DFT results

| Compound | Space group | Case | Method | Length of the most stretched Al–Al bond at 0% tensile strain [angstrom] | Length of the most stretched Al–Al bond at 1.2% tensile strain [angstrom] | Length of the most stretched Al–Al bond at 3% tensile strain [angstrom] | Length of the most stretched Al–Al bond at 6% tensile strain [angstrom] | Length of the most stretched Al–Al bond at 9% tensile strain [angstrom] | Length of the most stretched Al–Al bond at 12% tensile strain [angstrom] |
|---|---|---|---|---|---|---|---|---|---|
| PtAl2 | Fm-3m | fluorite-type structure, in uniaxial strain normal to (100), lateral lattice held | DFT (r2SCAN) | 2.949 | 2.985 | 3.038 | 3.126 | 3.215 | 3.303 |